Simulation summary

VMoSeTe3 (P3m1), point defect Vac_V×, periodic cell with 24 atoms | DFT-LDA | D(E) averaged from about 0.4 eV below to about 0.4 eV above EF: 0.386 states/eV per atom | maximum local spin moment: 0.000 μ_B
HfVS4 (P-3m1), Cr substituting for V, 1 in 4 | rev-vdW-DF2 | D(E) averaged from about 0.4 eV below to about 0.4 eV above EF: 0.402 states/eV per atom | electron spin polarization in an energy window around EF: 68.86 % | total spin magnetic moment of the cell: 5.08 μ_B | maximum local spin moment: 2.560 μ_B